DFT results

crystal & space group & system & functional & work function Φ [eV] \\
\hline
Al2Si4Ta3 (331) surface & #70 & - & DFT-r2SCAN & 4.36 \\
MgPdTe (110) surface & #216 & - & DFT-r2SCAN & 3.93 \\
Fe2Ge (0001) surface & #164 & - & DFT-r2SCAN & 4.25 \\
As2Ni4Sc (210) surface & #136 & without spin polarization & DFT-r2SCAN & 3.99 \\
BPd2Y (10-11) surface & #180 & - & DFT-r2SCAN & 2.95 \\
Au2Rb6Se (013) surface & #71 & - & r2SCAN+rVV10 & 1.86 \\
Au8Rh (411) surface & #139 & - & DFT-r2SCAN & 5.18 \\
Li6MgGa2 & R-3m & (10-10) surface & DFT-r2SCAN & 3.39 \\
NdCBr & C2/m & (001) surface & r2SCAN+rVV10 & 4.74 \\
GeMn8 (113) surface & #69 & - & DFT-r2SCAN & 3.80 \\
L21 Co2MnSn (210) surface & - & - & DFT-PBEsol & 4.46 \\
NbReTa2 (110) surface & #225 & - & DFT-r2SCAN & 4.64 \\
Cu3Ir (011) surface & #62 & - & DFT-r2SCAN & 4.57 \\
Sc2SiSe & Cmcm & (010) surface & r2SCAN+rVV10 & 3.54 \\
antiperovskite Fe3SnC & Pm-3m & (110) surface & DFT-r2SCAN & 4.30 \\
Ni2TaTe3 (10-1) surface & #11 & without spin polarization & r2SCAN+rVV10 & 4.68 \\
gamma′-Fe3NNi (111) surface & - & - & DFT-r2SCAN & 5.28 \\
Al2Au7Li (110) surface & #139 & - & DFT-r2SCAN & 4.45 \\
Al3Ca2Si (01-15) surface & #166 & - & DFT-r2SCAN & 3.33 \\
Fe8Pt (301) surface & #139 & - & DFT-r2SCAN & 4.85 \\
Fe11ReY (100) surface & #44 & - & DFT-r2SCAN & 3.93 \\
B2FeMn2 (201) surface & #127 & - & DFT-r2SCAN & 4.64 \\
B4Ir4Sr (110) surface & #86 & - & DFT-PBEsol & 2.78 \\
Ir5Y6 (001) surface & #139 & - & DFT-r2SCAN & 3.74 \\